Simulation summary

Zn2Cd3S3Te2 in R3m
functional: r²SCAN
compression modulus: 54 GPa

InCuSiTe$_{4}$ in I$\bar{4}$
functional: PBEsol+D3(BJ)
compression modulus: 39 GPa

Cr$_{8}$Nb in I4/mmm
functional: PET-OMat-S (machine-learned potential)
compression modulus: 206 GPa

Zn$_{2}$GeTe$_{4}$ in I$\bar{4}$2m
functional: PET-OMAD-S (machine-learned potential)
compression modulus: 30 GPa

AlAg$_{7}$ in I4/mmm
functional: PET-OMAD-S (machine-learned potential)
compression modulus: 112 GPa

Pt$_{3}$Li in Pm$\bar{3}$m, lattice fixed to that of ErPt$_{3}$
functional: PET-OMat-S (machine-learned potential)
compression modulus: 60 GPa

Ba2Ag4InGe3 in P-4m2, on the lattice of Ba2Ag4InSn3
functional: PET-OMAD-S (machine-learned potential)
compression modulus: 34 GPa

Zn$_{4}$Pd in Immm
functional: r²SCAN
compression modulus: 115 GPa

Mg$_{3}$FeLu$_{4}$ in P4/mmm, lattice fixed to that of Lu$_{4}$FeZn$_{3}$
functional: GGA-PBEsol
compression modulus: 96 GPa

Hg$_{6}$NbZr in Amm2
functional: PET-MAD-S 1.6 (machine-learned potential)
compression modulus: 91 GPa

MgCd4Se5 in I-4
functional: GGA-PBEsol
compression modulus: 51 GPa

SnInW$_{6}$ in Pm$\bar{3}$
functional: SevenNet-l3i5 (machine-learned potential)
compression modulus: 206 GPa

CGeSi$_{3}$ in Imm2
functional: PET-OMat-S (machine-learned potential)
compression modulus: 107 GPa

TaZr$_{3}$C$_{4}$ in Pm$\bar{3}$m
functional: r²SCAN
compression modulus: 257 GPa

ZnRu$_{5}$Hf$_{4}$ in P4/mmm
functional: r²SCAN
compression modulus: 207 GPa

YI$_{3}$O$_{9}$ in P2$_{1}$/c
functional: GGA-PBEsol
compression modulus: 31 GPa

GaAlAgLiS$_{4}$ in I$\bar{4}$
functional: r²SCAN
compression modulus: 58 GPa

NiMoNb$_{2}$Ti$_{2}$ in P4mm
functional: SevenNet-l3i5 (machine-learned potential)
compression modulus: 158 GPa

GaYZnSe$_{2}$Te$_{2}$ in C2
functional: PET-OMat-S (machine-learned potential)
compression modulus: 30 GPa

AgK$_{5}$O$_{2}$Se in P4/mmm, lattice fixed to that of K$_{5}$AgO$_{2}$Po
functional: HISS
compression modulus: 19 GPa

Hg$_{2}$Cu$_{2}$Ca$_{3}$P$_{4}$ in P$\bar{3}$m1
functional: PET-OMAD-S (machine-learned potential)
compression modulus: 65 GPa

AlCdPd$_{2}$Sr in I$\bar{4}$m2
functional: r²SCAN
compression modulus: 75 GPa

CuSi in Immm
functional: GGA-PBEsol
compression modulus: 130 GPa

C15 Ni$_{2}$Pu in Fd$\bar{3}$m
functional: GGA-PBEsol
remark: doubtful: the cell is unstable against strain in DFT
compression modulus: 151 GPa

CaPt2ZnSn in P4/nmm
functional: GGA-PBEsol
compression modulus: 106 GPa

NiPt$_{2}$CoFe$_{2}$ in P4mm
functional: r²SCAN
compression modulus: 209 GPa

Y$_{2}$As in P4/nmm
functional: r²SCAN
compression modulus: 73 GPa

Al$_{3}$Sc$_{6}$Cd$_{2}$Mg in C2/m
functional: GGA-PBEsol
compression modulus: 75 GPa

Mg2Hg2SSe3 in P3m1
functional: HSE06
compression modulus: 52 GPa

Ni$_{6}$Mn$_{2}$Co in C2/m
functional: SevenNet-0 (machine-learned potential)
compression modulus: 147 GPa

SnFeLaSrO$_{6}$ in Pc
functional: r²SCAN
remark: not the ground state
compression modulus: 167 GPa

InGa$_{5}$N$_{6}$ in Pmm2
functional: GFN1-xTB (tight binding)
compression modulus: 95 GPa